Computed values

We ran GGA-PBEsol on La2GeMoO8 (I-4) (+2.4% biaxial strain in the (001) plane) and found that its lowest optical phonon frequency at Γ (imaginary shown as negative) is 85.86 cm⁻¹, its average electronic part of the relative permittivity is 4.732, its directionally averaged long-wavelength refractive index is 2.175 and its ne − no is -0.059.
When LiRbGeF6 (P312) (+1.2% shear strain between [0001] and [1-100]) is calculated with GGA-PBEsol, the lowest optical phonon frequency at Γ (imaginary shown as negative) is 62.47 cm⁻¹, the average electronic part of the relative permittivity is 1.938 and the directionally averaged long-wavelength refractive index is 1.392.
We ran LDA on Pb3Si2C3 (Fmm2) and found that its lowest optical phonon frequency at Γ (imaginary shown as negative) is -164.2 cm⁻¹.
We ran GGA-PBEsol on CoWZrSi2 (I-4m2) (+3% biaxial strain in the (110) plane) and found that its lowest optical phonon frequency at Γ (imaginary shown as negative) is 96.68 cm⁻¹.
We ran GGA-PBEsol on half-Heusler ScPtSb (F-43m) and found that its lowest optical phonon frequency at Γ (imaginary shown as negative) is 157.9 cm⁻¹, its directionally averaged lattice thermal conductivity κL at 300 K is 13.18 W m-1 K-1 and its direction-averaged lattice contribution to the thermal conductivity at 300 K with every element isotopically pure is 13.27 W m-1 K-1.
We ran BEEF-vdW on full-Heusler SnPd2Y and found that its lowest optical phonon frequency at Γ (imaginary shown as negative) is 71.31 cm⁻¹.
When Nb3ZrC4 (Pm-3m) is calculated with SevenNet-0 (machine-learned potential), the lowest optical phonon frequency at Γ (imaginary shown as negative) is 46.29 cm⁻¹.
We ran r²SCAN on GaAl3PAs3 (Cm) (on the lattice of GaAl3PSb3) and found that its lowest optical phonon frequency at Γ (imaginary shown as negative) is 81.84 cm⁻¹.
When WZr2N (P63/mmc) is calculated with PET-OMAD-S (machine-learned potential), the lowest optical phonon frequency at Γ (imaginary shown as negative) is -52.81 cm⁻¹.
We ran r²SCAN on chalcopyrite GaCuSe2 and found that its lowest optical phonon frequency at Γ (imaginary shown as negative) is 65.49 cm⁻¹.
We ran r²SCAN on Pt2Mn3 (P4/mmm) (remark: not the ground state; doubtful) and found that its lowest optical phonon frequency at Γ (imaginary shown as negative) is 51.64 cm⁻¹.
When MgSbTe2Br (C2/m) (on the lattice of MgSbSe2Br) is calculated with PET-OMat-S (machine-learned potential), the lowest optical phonon frequency at Γ (imaginary shown as negative) is 30.20 cm⁻¹.
We ran GGA-PBEsol on CaInScSe3 (Cmcm) and found that its lowest optical phonon frequency at Γ (imaginary shown as negative) is 18.37 cm⁻¹.
When In4PAs2Sb (R3m) is calculated with MACE-MPA-0 (machine-learned potential), the lowest optical phonon frequency at Γ (imaginary shown as negative) is 29.42 cm⁻¹.
When Mo2SrSi2C (P4/mmm) is calculated with GGA-PBEsol, the lowest optical phonon frequency at Γ (imaginary shown as negative) is 139.0 cm⁻¹.
We ran GGA-PBEsol on RhLaMgSi2 (I-4m2) and found that its lowest optical phonon frequency at Γ (imaginary shown as negative) is 126.5 cm⁻¹, its phonon-limited basal-plane resistivity at 300 K is 24.90 μΩ-cm, its c-axis electron-phonon resistivity at 300 K is 24.02 μΩ-cm, its total EPC strength λ is 0.235 and its electron mean free path at 300 K is 9.225 nm.
We ran r²SCAN on corundum V2O3 (R-3c) (-3% biaxial strain in the (10-10) plane) (remark: doubtful) and found that its lowest optical phonon frequency at Γ (imaginary shown as negative) is 228.6 cm⁻¹.
When In2CuAsSe2 (I-4m2) is calculated with PBEsol+SOC, the lowest optical phonon frequency at Γ (imaginary shown as negative) is 42.17 cm⁻¹.
When GaAl4N5 (R-3m) is calculated with r²SCAN, the lowest optical phonon frequency at Γ (imaginary shown as negative) is 138.6 cm⁻¹ and the basal-plane (⊥ c) lattice thermal conductivity at T = 300 K is 26.54 W m-1 K-1.
We ran r²SCAN on WCd2MgO6 (R3) and found that its lowest optical phonon frequency at Γ (imaginary shown as negative) is 44.24 cm⁻¹, its average electronic part of the relative permittivity is 4.904, its directionally averaged long-wavelength refractive index is 2.215 and its ne − no is -0.038.
When HgTiHf (P4/nmm) is calculated with HSE, the lowest optical phonon frequency at Γ (imaginary shown as negative) is 63.86 cm⁻¹.
When AlInB2P4 (Pm) is calculated with r²SCAN, the lowest optical phonon frequency at Γ (imaginary shown as negative) is 64.12 cm⁻¹.
When L12 Pt3Ti (Pm-3m) is calculated with EAM (force field), the lowest optical phonon frequency at Γ (imaginary shown as negative) is 92.20 cm⁻¹.
We ran r2SCAN+D3(BJ) on GaBiSO6 (P312) and found that its lowest optical phonon frequency at Γ (imaginary shown as negative) is 86.20 cm⁻¹, its average electronic part of the relative permittivity is 4.721, its directionally averaged long-wavelength refractive index is 2.173 and its ne − no is 0.055.
We ran GGA-PBEsol on GaSrBa (F-43m) and found that its lowest optical phonon frequency at Γ (imaginary shown as negative) is 92.15 cm⁻¹, its total EPC strength λ is 0.375 and its electron mean free path at 300 K is 3.552 nm.
When PdSiS3 (C2/m) (-0.75% uniaxial strain along [010]) is calculated with r2SCAN+rVV10, the lowest optical phonon frequency at Γ (imaginary shown as negative) is 52.20 cm⁻¹.
We ran PET-OMat-S (machine-learned potential) on In2Zn5S8 (I-4m2) and found that its lowest optical phonon frequency at Γ (imaginary shown as negative) is 50.43 cm⁻¹, its directionally averaged lattice thermal conductivity κL at 300 K is 8.404 W m-1 K-1, its basal-plane (⊥ c) lattice thermal conductivity at T = 300 K is 8.275 W m-1 K-1, its lattice thermal conductivity κL along c at 300 K is 8.663 W m-1 K-1 and its direction-averaged lattice contribution to the thermal conductivity at 300 K with every element isotopically pure is 8.553 W m-1 K-1.
We ran r²SCAN on BeZnSnSiP4 (I-4) and found that its lowest optical phonon frequency at Γ (imaginary shown as negative) is 118.1 cm⁻¹, its average electronic part of the relative permittivity is 9.609 and its directionally averaged long-wavelength refractive index is 3.100.
When BaGeS2 (Pm) is calculated with PET-OMAD-S (machine-learned potential), the lowest optical phonon frequency at Γ (imaginary shown as negative) is 85.73 cm⁻¹.
When CuSrO6I (P312) is calculated with GGA-PBEsol, the lowest optical phonon frequency at Γ (imaginary shown as negative) is 120.9 cm⁻¹.
When GaBAsSb (Pmm2) is calculated with PET-OMAD-S (machine-learned potential) (remark: metallic, and in good metals electrons carry most of the heat; the lattice part leaves out scattering by electrons, so may be too high), the lowest optical phonon frequency at Γ (imaginary shown as negative) is 93.36 cm⁻¹, the directionally averaged lattice thermal conductivity κL at 300 K is 34.26 W m-1 K-1 and the direction-averaged lattice contribution to the thermal conductivity at 300 K with every element isotopically pure is 35.47 W m-1 K-1.
We ran rVV10 on InGaSb2Se2Te4 (Pm) and found that its lowest optical phonon frequency at Γ (imaginary shown as negative) is 22.79 cm⁻¹.